Compound, Symmetry, Theory, Mean atomic volume of the MLFF-optimized structure [Å^3/atom], MLIP formation energy (MLIP-relaxed structures) [eV/atom], MLIP energy above competing phases (MLIP-relaxed structures) [meV per atom]
CoBeB, Imma, "the learned potential PET-OMATPES, at its own relaxed structure and not DFT's", 8.00, -0.094, 179
Cr2OS2, Pbcn, "the learned potential PET-OMATPES, at its own relaxed structure and not DFT's", 14.01, -1.448, 122
Sn2AsS, P4/nmm, "the learned potential PET-MAD, at its own relaxed structure and not DFT's", 24.39, -0.217, 51
manganese cobalt phosphide (MnCo2P2), P-3m1, "the learned potential PET-OMATPES, at its own relaxed structure and not DFT's", 12.85, -0.494, 123